First-principles data

compound; system; theory; remark; energy barrier to polarisation reversal, ΔEb [meV per formula unit]; ΔE between final and initial polarization states, E_final − E_initial, with dopants kept on their original sites [meV per formula unit]; spontaneous polarization Ps (half the switched charge along c) [μC/cm²]
polar orthorhombic (Pca21) Hf0.5Zr0.5O2 with Sr on 3.12% of the cation sites and compensating vacancies on 1.56% of the O sites; biaxially strained (-2%) (111) film, single Zr16Hf15SrO63 SQS, coherent polarization reversal through the tetragonal structure; LDA; "not checked against measurements; the tetragonal structure is distorted"; 52.0; 39.3; 54.4